r²SCAN run on Y11Ag4In9 in Cmmm, orthorhombic finished: minimum Y–Ag interatomic distance = 2.96 Å, minimum Ag–In interatomic distance = 3.10 Å, minimum Y–In interatomic distance = 3.23 Å
r²SCAN run on WRu2Pt4 in C2/m, monoclinic finished: minimum Ru–Pt interatomic distance = 2.65 Å, minimum W–Ru interatomic distance = 2.71 Å, nearest-neighbour Pt–Pt distance = 2.72 Å